Simulation summary

An O atom (bonded to 1 In, 1 Ga and 1 Zn; 2.70 Å from the defect) at an O vacancy holding one H (charge +1; as H on metal; the missing O was bonded to 1 In, 1 Ga and 1 Zn; nearest metals In at 2.0 Å, Zn at 2.0 Å, Ga at 3.4 Å, In at 3.6 Å and Zn at 4.1 Å) in amorphous InGaZnO4 of low density (4.75 g/cm³) was studied in LAK on r2SCAN geometries (remark: such values missed their lab check; a learned potential made the glass), where its C_Q (e²qQ/h) of ¹⁷O equals 4.62 MHz.